Simulation summary

PBEsol predicts that Pt₂Ni₂AgIrAl₆ [I4mm] (remark: doubtful: the cell and its end members may not have kept one structure) has an energy of mixing ΔE_mix (reference states: PtNiAgAl₃ and PtNiIrAl₃, both in space group P4mm) of 14.90 meV per atom.